Computed values

[revTPSS] MoNi4 (space group I4/m), +3% biaxial strain in the (001) plane: density of states within about 0.2 eV of the Fermi level = 0.981 states/eV per atom
[DFT-HSE06] tetragonal intermetallic HfIr4Al3 (space group P4/mmm, #123): density of states within about 0.2 eV of the Fermi level = 0.201 states/eV per atom
[SCAN] cubic intermetallic Ti2NiAg (space group Fm-3m, #225), using the Sc2NiAg cell parameters: density of states within about 0.2 eV of the Fermi level = 0.721 states/eV per atom, mean Fermi velocity = 3.013 10⁵ m/s, spin polarisation near the Fermi level = -0.95 %, largest spin moment on one atom = 0.791 μB
[WC] Ru5Cu3 (space group P-6m2), on the lattice of Ru5Pt3: density of states within about 0.2 eV of the Fermi level = 0.798 states/eV per atom
[DFT-r2SCAN] Ge9C (space group R3m), +0.8% uniaxial strain along [0001]: density of states within about 0.2 eV of the Fermi level = 0.064 states/eV per atom, energy relative to the unstrained cell = 0.708 meV/atom, uniaxial stress, positive in tension = 1.373 GPa
[DFT-PBEsol] Ni5Al3 (space group Cmmm), +1% biaxial strain in the (010) plane: density of states within about 0.2 eV of the Fermi level = 0.483 states/eV per atom, energy relative to the unstrained cell = 1.783 meV/atom, mean in-plane stress, positive in tension = 2.487 GPa
[DFT-PBEsol] trigonal intermetallic Pt2CuAl6 (space group P-3m1, #164): density of states within about 0.2 eV of the Fermi level = 0.341 states/eV per atom
[DFT-PBEsol] TiV6Ga (space group Amm2), on the lattice of TiNb6Ga: density of states within about 0.2 eV of the Fermi level = 1.530 states/eV per atom
[r2SCAN+SOC] ZrAl3-type Pd3In (space group I4/mmm), +1% uniaxial strain along [001]: density of states within about 0.2 eV of the Fermi level = 0.312 states/eV per atom, energy relative to the unstrained cell = 0.352 meV/atom, uniaxial stress, positive in tension = 0.701 GPa
[DFT-PBEsol] rhombohedral ZnSnSSe (space group R-3m, #166): density of states within about 0.2 eV of the Fermi level = 0.118 states/eV per atom, shear modulus (Hill average) = 21.84 GPa, Young's modulus (Hill average) = 59.41 GPa, elastic constant C11 = 94.30 GPa, elastic constant C12 = 61.78 GPa, elastic constant C13 = 55.84 GPa
[HSE12s] rhombohedral intermetallic BaAgZnIn (space group R3m, #160): density of states within about 0.2 eV of the Fermi level = 0.689 states/eV per atom, mean Fermi velocity = 4.170 10⁵ m/s
[vdW-DF2] rhombohedral tantalum tungsten vanadium carbide TaWVC3 (space group R3, #146): density of states within about 0.2 eV of the Fermi level = 0.869 states/eV per atom
[HISS] hexagonal intermetallic RuPt (space group P-6m2, #187): density of states within about 0.2 eV of the Fermi level = 1.023 states/eV per atom, mean Fermi velocity = 4.407 10⁵ m/s
[AM05] trigonal tantalum tungsten titanium carbide TaWTi2C4 (space group P3m1, #156): density of states within about 0.2 eV of the Fermi level = 0.600 states/eV per atom
[AM05] L12 TiPd3 (space group Pm-3m, #221) (remark: doubtful: the average over energy may be far from the value at the Fermi level itself, and can even change the other way): density of states within about 0.2 eV of the Fermi level = 0.579 states/eV per atom, mean Fermi velocity = 2.039 10⁵ m/s
[DFT-r2SCAN] orthorhombic Pb3C2Ge (space group Imm2, #44): density of states within about 0.2 eV of the Fermi level = 0.161 states/eV per atom
[DFT-PBEsol] tetragonal intermetallic ZnV2Ga4 (space group I4/mmm, #139): density of states within about 0.2 eV of the Fermi level = 0.482 states/eV per atom
[DFT-HSE06] hexagonal scandium niobium boride Sc2NbB6 (space group P6/mmm, #191): density of states within about 0.2 eV of the Fermi level = 0.147 states/eV per atom
[r2SCAN+D3(BJ)] rhombohedral TiSSe (space group R-3m, #166): density of states within about 0.2 eV of the Fermi level = 0.178 states/eV per atom
[DFT-PBEsol] MnCo4Ga3 (space group R-3m), -1.2% biaxial strain in the (0001) plane: density of states within about 0.2 eV of the Fermi level = 0.522 states/eV per atom, spin polarisation near the Fermi level = 52.28 %, largest spin moment on one atom = 2.857 μB, energy relative to the unstrained cell = 4.449 meV/atom, mean in-plane stress, positive in tension = -5.364 GPa
[v2-sregTM] PtCoO2 (space group R-3m), +2.4% biaxial strain in the (0001) plane (remark: doubtful: the average over energy may be far from the value at the Fermi level itself, and can even change the other way): density of states within about 0.2 eV of the Fermi level = 0.109 states/eV per atom
[DFT-r2SCAN] orthorhombic zinc bismuth phosphide ZnBiP (space group I2_12_12_1, #24): density of states within about 0.2 eV of the Fermi level = 0.023 states/eV per atom
[BLYP+SOC] tetragonal intermetallic Mg4AuAl (space group I422, #97): density of states within about 0.2 eV of the Fermi level = 0.409 states/eV per atom
[rSCAN] orthorhombic intermetallic RuRh2Al4 (space group Cmmm, #65): density of states within about 0.2 eV of the Fermi level = 0.354 states/eV per atom